Calculated properties

formula	symmetry	case	functional	result	experiment
PbGeSeS3	P1	-	DFT (PBEsol)	density 4.719 g/cm³; mean distance to the nearest neighbour 2.301 Å; lattice constant a 5.593 Å; lattice constant b 5.706 Å; lattice constant c 6.362 Å; mean distance from the Pb site to its 4 nearest neighbours 2.560 Å	-
BiNbI	P3m1	-	PBE+D3(BJ)	density 8.886 g/cm³; mean distance to the nearest neighbour 2.864 Å; lattice constant a 3.459 Å; lattice constant c 7.733 Å; mean distance from the Bi site to its 3 nearest neighbours 3.039 Å	-
CuNi7	Fm-3m	-	DFT (PBE)	density 8.974 g/cm³; mean distance to the nearest neighbour 2.494 Å; lattice constant a 7.055 Å; mean distance from the Cu site to its 12 nearest neighbours 2.494 Å	-
TaZr2C	P6_3/mmc	-	DFT (PBEsol)	density 9.262 g/cm³; mean distance to the nearest neighbour 2.478 Å; lattice constant a 3.181 Å; lattice constant c 15.36 Å; mean distance from the Ta site to its 12 nearest neighbours 3.146 Å	-
MnIrKAs2	I-4m2	-	DFT (PBEsol)	density 7.071 g/cm³; mean distance to the nearest neighbour 2.611 Å; lattice constant a 3.865 Å; lattice constant c 13.71 Å; mean distance from the Ir site to its 4 nearest neighbours 2.423 Å	-
ordered YScAl0.5In0.5Sb3	P2/m	-	r2SCAN meta-GGA	density 5.751 g/cm³; mean distance to the nearest neighbour 2.982 Å; lattice constant a 7.339 Å; lattice constant b 4.236 Å; lattice constant c 10.59 Å; β of the conventional cell 90.18 °	-
ordered Al0.25In0.75P	P-43m	+2% axial strain in the [110] direction	DFT (PBEsol)	density 4.245 g/cm³; mean distance to the nearest neighbour 2.449 Å; shortest distance from In to its first shell of neighbours 2.539 Å; longest distance from In to its first shell of neighbours 2.552 Å; mean transverse strain -0.568 %	-
PbIn4SiP4	Amm2	-	DFT (PBEsol)	density 5.821 g/cm³; mean distance to the nearest neighbour 2.512 Å; lattice constant a 10.79 Å; lattice constant b 3.200 Å; lattice constant c 13.53 Å; mean distance from the In site to its first shell of neighbours 2.722 Å	-
tetragonal lead tin fluoride	-	-	r²SCAN+rVV10	density 7.151 g/cm³; mean distance to the nearest neighbour 2.276 Å; lattice constant a 4.276 Å; shortest distance from Pb to another atom 2.492 Å	density 6.57 g/cm³ (tetragonal, X-ray density), a = 4.226, c = 11.441 Å (tetragonal, 300 K, neutron diffraction)
NbZrHf2O8	P-42m	-	DFT (PBE)	density 8.271 g/cm³; mean distance to the nearest neighbour 2.044 Å; lattice constant a 5.089 Å; lattice constant c 5.186 Å; mean distance from the Nb site to its 4 nearest neighbours 1.986 Å	-
ordered Cd2PbS2.5Te0.5	P3m1	-	DFT (PBE)	density 5.250 g/cm³; mean distance to the nearest neighbour 2.665 Å; lattice constant a 4.265 Å; lattice constant c 23.13 Å; mean distance from the Pb site to its 4 nearest neighbours 2.965 Å	-
cesium nickel chloride (CsNiCl3)	R-3m	-	DFT (PBEsol)	density 4.010 g/cm³; mean distance to the nearest neighbour 2.608 Å; lattice constant a 7.043 Å; lattice constant c 25.85 Å; mean distance from the Ni site to its 6 nearest neighbours 2.388 Å	-
GaBAsSb	R3m	-	DFT-LDA	density 5.814 g/cm³; mean distance to the nearest neighbour 2.204 Å; lattice constant a 3.807 Å; lattice constant c 18.92 Å; mean distance from the B site to its 4 nearest neighbours 2.250 Å	-
B1 lithium chloride	-	-1% (110) biaxial strain	DFT (PBEsol)	density 2.204 g/cm³; mean distance to the nearest neighbour 2.505 Å; shortest distance from Li to its first shell of neighbours 2.505 Å; longest distance from Li to its first shell of neighbours 2.525 Å; strain normal to the (110) plane 0.581 %	unstrained LiCl (rock-salt, Fm-3m): density 2.068 g/cm³ (298 K)
PbSiGe2	P-4m2	-	DFT (PBEsol)	density 6.117 g/cm³; mean distance to the nearest neighbour 2.507 Å; lattice constant a 4.146 Å; lattice constant c 6.011 Å; mean distance from the Pb site to its 4 nearest neighbours 2.681 Å	-
In4P3N	P-43m	-	DFT (PBE)	density 4.992 g/cm³; mean distance to the nearest neighbour 2.381 Å; lattice constant a 5.732 Å; mean distance from the In site to its first shell of neighbours 2.275 Å	-
TiPd2PtSi4	Pm	-	DFT (PBE)	density 7.737 g/cm³; mean distance to the nearest neighbour 2.489 Å; lattice constant a 5.839 Å; lattice constant b 3.206 Å; lattice constant c 6.515 Å; β of the conventional cell 90.43 °	-
Ga6Se5S	Cm	-	PBE+D3(BJ)	density 4.883 g/cm³; mean distance to the nearest neighbour 2.434 Å; lattice constant a 15.94 Å; lattice constant b 3.746 Å; lattice constant c 11.71 Å; β of the conventional cell 124.7 °	-
ordered Ni2Si0.5Ge0.5O4	F-43m	-4.5% (001) biaxial strain	DFT (PBE)	density 5.815 g/cm³; mean distance to the nearest neighbour 1.796 Å; shortest distance from O to its first shell of neighbours 1.658 Å; longest distance from O to its first shell of neighbours 1.783 Å; strain normal to the (001) plane 4.393 %	-
LaScAl2O6	Imm2	-	DFT (PBEsol)	density 5.429 g/cm³; mean distance to the nearest neighbour 1.958 Å; lattice constant a 5.291 Å; lattice constant b 7.399 Å; lattice constant c 5.216 Å; mean distance from the Sc site to its 5 nearest neighbours 2.161 Å	-
PbMg2Ba	P4/mmm	-	r2SCAN meta-GGA	density 5.048 g/cm³; mean distance to the nearest neighbour 3.339 Å; lattice constant a 3.959 Å; lattice constant c 8.251 Å; mean distance from the Ba site to its 14 nearest neighbours 3.879 Å	-
RuZrPb2O6	Pmm2	-	DFT-LDA	density 8.997 g/cm³; mean distance to the nearest neighbour 2.082 Å; lattice constant a 3.994 Å; lattice constant b 8.077 Å; lattice constant c 4.021 Å; mean distance from the Ru site to its 5 nearest neighbours 1.982 Å	-
double perovskite WCoBa2O6	-	-0.75% (001) biaxial strain	DFT (PBEsol)	density 7.941 g/cm³; mean distance to the nearest neighbour 2.122 Å; shortest distance from Ba to its first shell of neighbours 2.816 Å; longest distance from Ba to its first shell of neighbours 2.839 Å; strain normal to the (001) plane 0.938 %	-
AlBAs2	Amm2	-	PBE+D3(BJ)	density 3.875 g/cm³; mean distance to the nearest neighbour 2.088 Å; lattice constant a 6.640 Å; lattice constant b 3.644 Å; lattice constant c 19.93 Å; mean distance from the As site to its first shell of neighbours 2.085 Å	-